Computed values

Crystal; Case; Method; Remark; Result
dried amorphous SiO₂ surface exposing strained Si sites (free OH density 1.4 nm⁻²); reaction SiHCl3 → SiHCl2* + Cl* (opening one of the surface's Si-O bonds), 1.45 nm² cell, gas at 10 Pa; transition-state theory on HSE06-D3(BJ)//r²SCAN+rVV10; "r2SCAN+rVV10 missed its lab check on sticking probabilities; one patch of a glass that a learned potential made; the slab has a lower form"; "Arrhenius activation energy of the surface reaction starting from the adsorbed state at 250 °C 0.40 eV; log10(k/s⁻¹) from the adsorbed state at 250 °C 7.6; base-10 logarithm of the reverse rate coefficient in s⁻¹ at 250 °C 1.4; base-10 logarithm of the per-site forward rate in s⁻¹ at 250 °C, assuming no reverse reaction 1.7"
a-Si₃N₄ surface bearing 4.3 NH₂ groups and 4.3 NH groups per nm²; reaction NH2* + EtSH → SEt* + NH3 (EtSH = ethanethiol), 1.16 nm² cell, gas at 10 Pa; transition-state theory on ωB97M-V//r²SCAN+rVV10; "r2SCAN+rVV10 missed its lab check on sticking probabilities; its edge-sharing tetrahedra may be unusually reactive; one patch of a glass that a learned potential made; the slab has a lower form"; "Arrhenius activation energy of the surface reaction starting from the adsorbed state at 250 °C 1.18 eV; log10(k/s⁻¹) from the adsorbed state at 250 °C 0.4; base-10 logarithm of the reverse rate coefficient in s⁻¹ at 250 °C 0.0; log10 of the reaction probability per surface collision at 250 °C -10.9"